adsorbed SiH3CH3 on the silicon-terminated (111) surface of C54-phase TiSi2 already bearing 8.8 bromine adatoms per square nanometer, 1.36 nm² surface supercell; RPBE//rev-vdW-DF2 (remark: the same calculation in rev-vdW-DF2 missed its lab check on clean surfaces; the surface itself rearranges; an adsorbed state may be short-lived; the layer has a lower arrangement that the search missed; the search may have missed a lower arrangement of the layer; may include a further rebuilding of the surface; the layer is metastable); E_ad (negative = bound): 0.13 eV
bare Re(0001) facet, reaction W(CO)6 → W(CO)5* + CO* (dissociative adsorption), surface cell area 1.05 nm²; rev-vdW-DF2//r2SCAN+rVV10 (remark: r2SCAN+rVV10 missed its lab check on barriers; a barrierless path may exist; a higher saddle may lie on the way; a lower path may exist; the saddle may be that of another motion); energy barrier measured from the adsorbed state: 0.23 eV; apparent activation energy (TS relative to the separated reactants): -2.76 eV; backward reaction barrier: 0.16 eV; E_a,overall (largest energy increase from any state to a later one): 2.66 eV
reactant complex (RC) for the ligand-exchange reaction Ga(CH3)F2 + Al(CH3)3 → Ga(CH3)2F + Al(CH3)2F in the gas phase, spin-zero state; ωB97X-D3(BJ); distance between the Ga and F atoms whose bond is broken in the reaction: 1.77 Å; bond order (Mayer) of the Ga–F bond broken on going from reactants to products: 0.97; distance between the Al and C atoms whose bond is broken in the reaction: 2.20 Å; bond order (Mayer) of the Al–C bond broken on going from reactants to products: 0.54; r(Ga–C) for the bond made in the reaction: 2.08 Å; Mayer bond index of the Ga-C bond that the reaction creates: 0.62
N replacing O near the interface of an amorphous Al2O3 layer on amorphous InGaZnO4, d_int = 6.5 Å (in a-InGaZnO4, from interface #1); HISS (remark: one site in one model; a metastable level in HSE06; the glass itself may hold the carrier; includes a wider rearrangement of the stack; a lower state of another sort isn't counted; an unsure charge correction; its depth differs with its charge; the same calculation in HSE06 missed its lab check); E(+6/+5) − E_V, with E_V of amorphous InGaZnO4: 0.60 eV; E(+5/+4) − E_V, with E_V of amorphous InGaZnO4: 2.57 eV
amorphous In-Ga-Zn oxide (In:Ga:Zn = 1:3:2), O atom (neighbours Ga at 1.93 Å (which has 5 O), Ga at 1.99 Å (5 O), Ga at 2.03 Å (4 O), In at 2.28 Å (5 O); 2.35 Å from the defect) at an O vacancy (charge 0; the missing O was bonded to 1 In and 2 Ga; nearest metals Ga at 1.6 Å, Ga at 1.8 Å, In at 2.5 Å, Ga at 3.0 Å and Zn at 3.2 Å); HSE06 ΔSCF on r2SCAN geometries (remark: not checked against measurements; a learned potential made the glass); O 1s core-level shift (CLS) from the mean O binding energy in the pristine film: 0.23 eV
MgO in #225, Al–Ti complex (Al_Mg–Ti_Mg), charge 0, spin 3/2, about C2v symmetry, nucleus: Al with 6 O at 1.91 to 1.99 Å, part of the defect, 3.0 Å from the atom with the most spin; r2SCAN on HSE06 geometries (remark: the isotropic part lacks core polarization); isotropic component of the aluminum-27 hyperfine interaction: 26.6 MHz; axial part b of the aluminum-27 hyperfine interaction (A∥ = A_iso + 2b): 0.52 MHz
4H-SiC, Mg–Si complex (Mg_Si–Si_C), quasi-cubic (k) C and Si sites, total magnetic moment 2 μ_B for q = +2 and 1 μ_B for q = +1, metastable configuration for q = +1; DD-r2SCAN (remark: one charge is never the lowest (negative U); it has rearranged away from the named sites; such values missed their lab check); relaxation energy in charge state +2, from the equilibrium geometry of charge state +1: 0.38 eV; Huang–Rhys factor S for relaxation in charge state +2 from the geometry of charge state +1: 6.9; effective vibrational quantum ħΩ at charge +2 along the generalized coordinate Q between charge states +2 and +1: 48 meV; relaxation energy in charge state +1, from the equilibrium geometry of charge state +2: 0.36 eV; Huang–Rhys factor S for relaxation in charge state +1 from the geometry of charge state +2: 6.5; effective vibrational quantum ħΩ at charge +1 along the generalized coordinate Q between charge states +2 and +1: 47 meV
zinc-blende GaP in #216, Si–vacancy complex (Si_Ga–V_Ga), most stable configuration of each charge state; DFT-r2SCAN (remark: not checked against measurements); (-/2-) CTL above the VBM: 0.66 eV; shift per unit pressure of the (-1/-2) defect level measured from the valence band edge, E_T − E_V: -6 meV/GPa; d(E_C − E_T)/dp, -1/-2 level: -13 meV/GPa
rhombohedral LaAlO3 in #167, Pt replacing La; r2SCAN with HSE06 band edges; ZPL energy for electron capture by the 0 charge state: 2.70 eV; d_FC (electron capture, initial charge state 0): 1.18 eV; mean energy of the phonons coupled to electron capture by a center of charge 0: 69 meV; lower-bound Huang-Rhys factor for capture of an electron by the defect with charge 0: 17.2; classical energy barrier to non-radiative electron capture by the defect in charge state 0: 0.49 eV; emission bandwidth at 300 K for electron capture by a center of charge 0: 0.72 eV
monoclinic HfO2, C–Ca complex (C_O–Ca_Hf), charge state 0, S = 1, O site with 3 Hf neighbors at 2.08 Å on average, approximate C1 symmetry; r2SCAN on HSE06 geometries; net unpaired spin on all carbon atoms combined: 1.24 electrons; net unpaired spin on all calcium atoms combined: 0.04 electrons; net unpaired spin on all hafnium atoms combined: 0.21 electrons; net unpaired spin on all oxygen atoms combined: 0.51 electrons
Si(100)-(2×1) saturated with coadsorbed NH2 and H (one of each per dimer, NH2 in a same-side arrangement along the row), etch step (*Si)2(*SiH)Si(NH2) + HCl(g) → (*Si)2SiCl(NH2) + *SiH2 (HCl breaking the Si-Si dimer bond), 1.18 nm² supercell; HSE06-D3(BJ)//r2SCAN+rVV10 (remark: r2SCAN+rVV10 missed its lab check on barriers; a higher saddle may lie on the way); E(TS) − E(separated reactants): 0.68 eV; ΔE‡_rev: 1.76 eV
S diffusion toward the surface at the Si-terminated (011) face of RhSi in the MnP-type structure, b < a < c, 1.3×10¹⁴ S atoms/cm², outward from the best site 2.15 to 4.3 Å down to the best site in the top 2.15 Å; RPBE on rescaled rev-vdW-DF2 geometries (remark: not checked against measurements; a whole plane shifted sideways, so it may depend on the slab's size; a lower route may have been missed; the saddle leads to a state with a displaced host atom); overall electronic energy barrier (w/o ZPVE): 1.62 eV